Simulation summary

compound; system; theory; remark; result
amorphous InGaZnO4 surface with 6.9 OH groups per nm²; band of the Zr-Cl stretch of Cl bonded to Zr (one mode per cell) at the reacting site before the step O-ZrCl3* + H2O → O-ZrCl2(OH)* + HCl (earlier: ZrCl4 binds at O-H and loses Cl as HCl), slab model with a cell area of 1.2 nm²; DFT-PBEsol; "not checked against measurements; one small patch, and a learned potential made the glass; other bonds also changed, which the equation doesn't show; rough, from few k-points"; in-plane IR intensity per cell (x + y) 29 km/mol
otherwise H-covered Si(001)-2×1; band of the scissor of GeH2 bonded to Ge and Si (one mode per cell) at the reacting site after the step Ge2H6(g) → Ge2H5* + H* (at the two atoms of one dimer (bare Si and bare Si)), 2.4 nm² cell; DFT-PBEsol; "not checked against measurements; the product may have lower forms; rough, from few k-points"; in-plane IR intensity per cell (x + y) 43 km/mol
α-cristobalite SiO2(101) with 4.9 single silanols per nm²; "band of the bend of OH bonded to Si (mixed with the motion of the slab's own bonds; the lower in wavenumber of 2 such; 2 modes per cell) at the reacting site after the step O-SiMe3* + ZrCl4 → O-ZrCl3* + SiMe3Cl (earlier: SiMe3(NMe2) binds at O-H and loses NMe2 as HNMe2), 1.6 nm² cell"; DFT-PBEsol; "not checked against measurements; the product may have lower forms; less sure, as it couples to atoms that were held"; surface-normal component of the infrared intensity per cell 100 km/mol
AlN(10-10), with one OH on each top Al and one H on each top N; "band of the Al-O stretch of O bonded to Al and Hf (mixed with the Hf-O stretch of O bonded to Al and Hf; one mode per cell) at the reacting site after the step O-H* + Hf(NMe2)4 → O-Hf(NMe2)3* + HNMe2, 0.9 nm² cell"; rev-vdW-DF2; "not checked against measurements; the product may have lower forms"; surface-normal component of the infrared intensity per cell 180 km/mol
pristine Mo(110) slab; "band of the antisymmetric stretch of H bonded to Mo and Si (mixed with the symmetric stretch of H bonded to Mo and Si; 4 modes per cell) at the reacting site after the step Si2H6 → SiH3* + SiH3*, slab model with a cell area of 1.1 nm²"; rev-vdW-DF2; "not checked against measurements; the product may have lower forms"; surface-normal component of the infrared intensity per cell 3.7 km/mol
(0001) face of beta-Si3N4 carrying 6.0 NH2 sites and 6.0 NH sites per nm²; "band of the C-O stretch of CO bonded to Ru (the lower in wavenumber of 2 such; one mode per cell) at the reacting site after the step Ru(dmbd)(CO)3 → Ru(dmbd)(CO)2* + CO (dmbd = 2,3-dimethylbutadiene), slab model with a cell area of 1.5 nm²"; rev-vdW-DF2; "not checked against measurements; the product may have lower forms"; surface-normal component of the infrared intensity per cell 0.0 km/mol
amorphous HfO2 surface with 6.7 OH groups per nm²; "band of the O-H stretch of weakly hydrogen-bonded OH bonded to two Hf (the lower in wavenumber of 2 such; one mode per cell) at the reacting site after the step O-H* + HfCl4 → O-HfCl3* + HCl, slab model with a cell area of 1.2 nm²"; rev-vdW-DF2; "not checked against measurements; one small patch, and a learned potential made the glass; the product may have lower forms"; surface-normal component of the infrared intensity per cell 77 km/mol
Ru(0001) covered by a quarter monolayer of hcp-hollow O in a (2×2) structure; "band of the symmetric Ru-O stretch of O bonded to In and three Ru (mixed with the O-In stretch of In bonded to two C and O; one mode per cell) at the reacting site after the step InMe3 → InMe2* + Me*, slab model with a cell area of 1.0 nm²"; rev-vdW-DF2; "not checked against measurements; the product may have lower forms"; surface-normal component of the infrared intensity per cell 46 km/mol
hydrogen-covered (100) face of Si0.5Ge0.5 (2×1 phase, one H bound to each dimer atom); band of the Ge-H stretch of GeH bonded to three Si (one mode per cell) at the reacting site after the step Si-H* + Hf(NEtMe)4 → Si-Hf(NEtMe)3* + HNEtMe, slab model with a cell area of 1.2 nm²; rev-vdW-DF2; "not checked against measurements; one random arrangement of the alloy; the product may have lower forms"; surface-normal component of the infrared intensity per cell 12 km/mol
pristine W(110) slab; "band of the bend of NH bonded to C and two W (mixed with the bend of CH bonded to two C and W; the higher in wavenumber of 2 such; 2 modes per cell) at the reacting site after the step aniline → NHPh* + H* (aniline dissociates at a bond to H), slab model with a cell area of 1.1 nm²"; r2SCAN+rVV10; "not checked against measurements; the product may have lower forms"; surface-normal component of the infrared intensity per cell 3.2 km/mol